Simulation summary

When DyAl3 (space group P63/mmc) is calculated with r²SCAN (remark: 4f moments left out), the net magnetization is 0.00 Bohr magnetons per atom.